Computed values

- ZrTiSe4 (space group P2/m), V substituting for Zr, 1 in 4: rVV10 substitutional energy 2.25 eV
- RbSb (space group P2_1/c, no. 14), (010)-oriented surface, 14.3 Å thick: WC work function 2.53 eV